First-principles data

tetragonal La2Zn5Al3 (P-4m2, tetragonal), under 3 GPa
functional: r²SCAN+SOC
cell volume per atom: 19 Å3/atom

tetragonal PrIrSi (P4/nmm, tetragonal)
functional: HISS
net magnetization: 0.7 μ_B/atom

cubic NbFe2 (Fd-3m, cubic)
functional: DFT (PBEsol)
cell volume per atom: 12 Å3/atom

tetragonal Ti2WC2 (P4/mbm, tetragonal)
functional: DFT (PBEsol)
lowest Γ-point phonon frequency excluding acoustic modes (imaginary reported as negative): 156.9 cm-1

ordered Hf0.25Zr0.25Ti0.5Se2, 2D form
functional: TASK
calculated min. direct gap: 0.486 eV

rhombohedral indium gallium zinc oxide (R3m, rhombohedral), strained +4.5% in shear between [11-20] and [1-100]
functional: DFT (PBEsol)
conduction-band effective mass: 0.19 m_0
experiment: unstrained InGaZnO4 (amorphous): electron mass 0.34 m_e

trigonal Ti2Ni4ZnAl (P-3m1, trigonal), under uniaxial strain of -1.2% in the [1-100] direction
functional: BEEF-vdW
density of electronic states g(E) within roughly 0.2 eV on either side of the Fermi level: 0.838 states/eV per atom
ΔE vs. the undeformed cell: 1.030 meV atom⁻¹
uniaxial stress (+ tensile, − compressive): -1.914 GPa

tetragonal Ru2Al3 (I4/mmm, tetragonal), under uniaxial strain of -1.5% in the [100] direction
functional: SevenNet-l3i5 (machine-learned potential)
cell volume per atom: 14 Å3/atom

FeSi-type RuGe, under uniaxial strain of +1.5% in the [001] direction
functional: PET-OMat-S (machine-learned potential)
cell volume per atom: 15 Å3/atom

trigonal Cu2Al3 (P-3m1, trigonal), under uniaxial strain of +0.8% in the [1-100] direction
functional: vdW-DF-cx
cell volume per atom: 15 Å3/atom

tetragonal Sr2CuNiO3Se (P4/nmm, tetragonal)
functional: MACE-MPA-0 (machine-learned potential)
bulk modulus B0: 63 GPa

monoclinic Na2ScCoO4 (P2/m, monoclinic)
functional: RPA@r²SCAN
enthalpy of formation: -2.3 eV per atom

rhombohedral CdIn4P4S (R3m, rhombohedral), under biaxial strain of -1% in the (0001) plane
functional: PET-OMat-S (machine-learned potential)
cell volume per atom: 26 Å3/atom

AlB2-type zirconium boride, +2% uniaxial deformation along [0001], cell otherwise fixed
functional: hybrid DFT (HSE06)
calculated band gap: 0.0 eV

titanium(IV) oxide-B, strained +4.5% in shear between [001] and [010]
functional: DFT (LDA)
mh* (harmonic average over directions): 3.709 m_0
experiment: unstrained TiO2 (anatase, I41/amd): hole mass 0.8 m_e (298 K)

trigonal Co3Pt4Cu5 (P3m1, trigonal), under uniaxial strain of +1.5% in the [11-20] direction
functional: PET-OMat-S (machine-learned potential)
cell volume per atom: 13 Å3/atom